{"compound": "Cr1 Cu1 Se2", "space_group": "R3m", "system": "(112̄0) surface plane, top layer Cr1 Cu1 Se2, then Cr1 Cu1 Se2, from the bulk band edges", "method": "DFT (r2SCAN)", "VBM depth below vacuum [eV]": 5.09}
{"compound": "O14 Sr5 W3", "space_group": "Cc", "system": "(001) surface plane, top layer Sr, then Sr and O, from the bulk band edges", "method": "hybrid DFT (HSE06)", "conduction band minimum below the vacuum level [eV]": 0.76}
{"compound": "antifluorite Na2Se", "space_group": "Fm-3m", "system": "interstitial Na", "method": "r2SCAN+rVV10 with HSE06 band edges", "ε(+/0) − Ev [eV]": 2.96, "Ec − ε(+/0) [eV]": 0.09}
{"compound": "LaRu4P12", "space_group": "Im-3", "system": "(110) surface, ending in 2 P over Ru2P2", "method": "DFT (r2SCAN)", "vacuum work function [eV]": 4.81}
{"compound": "diamond-cubic Ge", "system": "Nᵢ diffusion, -1 charge state", "method": "hybrid DFT (HSE06)", "remark": "At the lowest form or the saddle a carrier is only weakly bound, and spreads over much of the supercell", "barrier to long-range migration in three dimensions [eV]": 0.76}
{"compound": "Ag", "space_group": "Fm3̄m", "system": "Cr in dilute solid solution", "method": "DFT (r2SCAN)", "remark": "it replaces Ag", "impurity solution energy relative to its pure element [eV]": 0.70, "solution energy at the solubility limit [eV]": 0.70, "ΔV on adding the solute [Å³ per solute atom]": -0.6, "solute magnetic moment [Bohr magnetons]": 4.0}
{"compound": "Bi2 Ca1 O4", "space_group": "C2/c", "system": "Sn substitutional on Bi (Sn_Bi), site 8f at 0.08 0.26 0.99", "method": "r2SCAN with HSE06 band edges", "ε(0/-) − Ev [eV]": 1.81, "Ec − ε(0/-) [eV]": 1.86}
{"compound": "As1 Ba2 Li2 Sb1", "space_group": "P6̄m2", "system": "Ba vacancy defect (Vac_Ba), in the growth that favours it most", "method": "r2SCAN+rVV10 with HSE06 band edges", "remark": "further charges may be stable", "E_form (EF at midgap) [eV]": 1.21}